## NbPdGa [P6$_{3}$/mmc]
GGA-PBEsol results
product of resistivity and electron mean free path in the ab plane: 17.50 10⁻¹⁶ Ω m²
(ρλ)_c: 5.246 10⁻¹⁶ Ω m²
ν$_{VRH}$: 0.334
polycrystalline longitudinal elastic wave velocity v$_{l}$: 5.349 km/s
polycrystalline shear wave velocity: 2.672 km/s
elastic-constant Debye temperature T$_{D}$: 359.0 K

## V$_{2}$W [P$\bar{3}$m1]
r²SCAN results
product of resistivity and electron mean free path in the ab plane: 5.586 10⁻¹⁶ Ω m²
(ρλ)_c: 6.110 10⁻¹⁶ Ω m²

## Sr2MgZn [P4mm]
r²SCAN results
product of resistivity and electron mean free path in the ab plane: 19.67 10⁻¹⁶ Ω m²
(ρλ)_c: 18.55 10⁻¹⁶ Ω m²

## AuAg$_{2}$Zn [I4/mmm], constrained to the AuCu$_{2}$Zn lattice
r²SCAN results
product of resistivity and electron mean free path in the ab plane: 7.920 10⁻¹⁶ Ω m²
(ρλ)_c: 7.320 10⁻¹⁶ Ω m²

## BaSrGa2 [P4/mmm]
r²SCAN results
product of resistivity and electron mean free path in the ab plane: 13.07 10⁻¹⁶ Ω m²
(ρλ)_c: 39.55 10⁻¹⁶ Ω m²

## Cu3Al [I4/mmm]
GGA-PBEsol results
product of resistivity and electron mean free path in the ab plane: 7.101 10⁻¹⁶ Ω m²
(ρλ)_c: 7.329 10⁻¹⁶ Ω m²

## SrScSb [P4/nmm]
GGA-PBEsol results
product of resistivity and electron mean free path in the ab plane: 24.05 10⁻¹⁶ Ω m²
(ρλ)_c: 32.55 10⁻¹⁶ Ω m²
ν$_{VRH}$: 0.240
polycrystalline longitudinal elastic wave velocity v$_{l}$: 4.027 km/s
polycrystalline shear wave velocity: 2.354 km/s
elastic-constant Debye temperature T$_{D}$: 252.7 K

## TaAl [P-6m2]
r²SCAN results
product of resistivity and electron mean free path in the ab plane: 8.890 10⁻¹⁶ Ω m²
(ρλ)_c: 27.21 10⁻¹⁶ Ω m²